## tetragonal WO2Br2 (tungsten dioxydibromide) in P4/mmm
PBEsol results
remark: doubtful: the gap is so narrow that the bands may be crossed or inverted
computed Eg: 0.13 eV

## Ta3Co4Ge4 in Immm
MS-PBEl results
computed Eg: 0.00 eV

## triclinic CrCuCl3Br in P1
HSE06 results
remark: not the ground state
computed Eg: 1.91 eV

## tetragonal TiLi2Ag2S4 in I-42m, +2% uniaxial strain along [001], other dimensions held
PBE0 results
computed Eg: 3.71 eV

## orthorhombic In2AgCoNi2 in Amm2
PBEsol results
computed Eg: 0.00 eV

## Zr4V4SiGe3 in Pm
HSE06 results
computed Eg: 0.00 eV

## C15 Al2Sc
AM05 results
computed Eg: 0.00 eV
experimental value: band gap = 0 eV (C15 (Cu2Mg type), a metal, no gap)

## K4NaLiB2P4 in Cm
HSE06 results
computed Eg: 2.52 eV

## rhombohedral LuAlO3 (LuAP) in R3m
HSE06 results
computed Eg: 5.44 eV

## RuCo2GeSi2 in Amm2
HSE06 results
computed Eg: 0.00 eV

## trigonal ordered In0.375Ga0.625Se0.625S0.375 in P3m1, -0.75% biaxial strain in the (0001) plane
rev-vdW-DF2 results
computed Eg: 0.72 eV

## monoclinic Al3Sc6Cd2Mg in C2/m
HSE06 results
computed Eg: 0.00 eV